Simulation summary

[LAK on r2SCAN geometries] amorphous InGaZnO4 of low density (4.75 g/cm³), In atom (bonded to 5 O at 2.06 to 2.32 Å), defect-free, quenched sample 3 (remark: such values missed their lab check, which had only other elements; a learned potential made the glass; the sign means little, as η is near 1): ¹¹⁵In nuclear quadrupole coupling constant (C_Q) = 193 MHz